Computed values

Calculations on ordered K0.5Na0.5TlCl2 (P2/m, no. 10) with WC (remark: doubtful: it includes the strain energy of another functional's geometry) yield a ΔHf of -1.4 eV per atom. With r2SCAN+SOC, we obtain for Ag3SbS2Te2 (C2) a theoretical lowest direct bandgap of 0.194 eV. With r2SCAN, we obtain for BNS2Y4 (P2/m, no. 10) an average nearest-neighbor distance at the 6-coordinate B site of 2.574 Å. Calculations on AuClRb2 (P4/mmm, no. 123) with BEEF-vdW yield a direction-averaged hole mass mh (harmonic mean) of 0.510 m_e, an isotropic shear modulus μ (Hill approximation) of 7.59 GPa, a Young's modulus (Voigt–Reuss–Hill average) of 19.15 GPa, an elastic stiffness c11 of 28.36 GPa and an elastic stiffness c12 of 5.24 GPa.